Computed values

gaseous Fe(CO), name: carbonyliron / binary-encounter-Bethe (BEB) theory on Hartree-Fock orbitals with an ωB97M-V threshold (remark: not checked against measurements; a ground state's spin is unsure) / ⟨σ_ion v⟩ for Maxwellian electrons at kT_e = 2 eV: 1.4e-15 m³/s / ⟨σ_ion v⟩ for Maxwellian electrons at kT_e = 3 eV: 5.4e-15 m³/s / ⟨σ_ion v⟩ for Maxwellian electrons at kT_e = 5 eV: 1.9e-14 m³/s
gaseous RuF(CO), name: carbonylfluororuthenium / binary-encounter-Bethe (BEB) theory on Hartree-Fock orbitals with an ωB97M-V threshold (remark: not checked against measurements; its ionization threshold is unsure) / ⟨σ_ion v⟩ for Maxwellian electrons at kT_e = 2 eV: 1.7e-16 m³/s / ⟨σ_ion v⟩ for Maxwellian electrons at kT_e = 3 eV: 1.3e-15 m³/s
gaseous InCl(OH), name: chloro(hydroxo)indium / binary-encounter-Bethe (BEB) theory on G0W0 levels//ωB97X-D3(BJ) (remark: not checked against measurements) / ⟨σ_ion v⟩ for Maxwellian electrons at kT_e = 2 eV: 2.8e-16 m³/s / ⟨σ_ion v⟩ for Maxwellian electrons at kT_e = 3 eV: 2.2e-15 m³/s / ⟨σ_ion v⟩ for Maxwellian electrons at kT_e = 5 eV: 1.4e-14 m³/s / ⟨σ_ion v⟩ for Maxwellian electrons at kT_e = 10 eV: 7e-14 m³/s
gaseous Cr(CO)4(OH2), name: aquatetracarbonylchromium / binary-encounter-Bethe (BEB) theory on G0W0 levels//ωB97X-D3(BJ) (remark: not checked against measurements) / ⟨σ_ion v⟩ for Maxwellian electrons at kT_e = 2 eV: 9.7e-16 m³/s / ⟨σ_ion v⟩ for Maxwellian electrons at kT_e = 3 eV: 5.1e-15 m³/s / ⟨σ_ion v⟩ for Maxwellian electrons at kT_e = 5 eV: 2.6e-14 m³/s / ⟨σ_ion v⟩ for Maxwellian electrons at kT_e = 10 eV: 1.3e-13 m³/s
gaseous FeH(CO)4, name: tetracarbonylhydridoiron / binary-encounter-Bethe (BEB) theory on G0W0 levels//ωB97X-D3(BJ) (remark: not checked against measurements) / ⟨σ_ion v⟩ for Maxwellian electrons at kT_e = 2 eV: 3.5e-16 m³/s / ⟨σ_ion v⟩ for Maxwellian electrons at kT_e = 3 eV: 2.5e-15 m³/s / ⟨σ_ion v⟩ for Maxwellian electrons at kT_e = 5 eV: 1.6e-14 m³/s / ⟨σ_ion v⟩ for Maxwellian electrons at kT_e = 10 eV: 9e-14 m³/s
gaseous RhMe2, name: dimethylrhodium / binary-encounter-Bethe (BEB) theory on G0W0 levels//ωB97X-D3(BJ) (remark: not checked against measurements) / ⟨σ_ion v⟩ for Maxwellian electrons at kT_e = 2 eV: 8.7e-16 m³/s / ⟨σ_ion v⟩ for Maxwellian electrons at kT_e = 3 eV: 5.4e-15 m³/s / ⟨σ_ion v⟩ for Maxwellian electrons at kT_e = 5 eV: 2.8e-14 m³/s / ⟨σ_ion v⟩ for Maxwellian electrons at kT_e = 10 eV: 1.2e-13 m³/s